Computed values

RPBE on rescaled r2SCAN geometries predicts that Ar trapped at a vacancy of Ni in NiAl (Pm-3m) (remark: not checked against measurements; the small cell strains the interstitial, raising its energy) has a log10 of the vacancy concentration per host atom required to trap 50% of the Ar at 100 °C of -55.8, a log10 of the vacancy concentration per host atom required to trap 50% of the Ar at 400 °C of -30.8 and a log10 of the vacancy concentration per host atom required to trap 50% of the Ar at 800 °C of -19.2.